Cu (space group Fm-3m), adsorbed atomic Se on the (111) surface, unreconstructed, with the B step (close-packed, with a triangular microfacet), on the vicinal (332) surface with terraces 11.7 Å wide, one Se per 7.6 Å of step, with Se in the terrace's middle, in an hcp hollow, bonded to 3 Cu of the terrace by GGA-PBEsol (remark: converged only to about 0.04 eV) → work function change relative to the clean surface 0.15 eV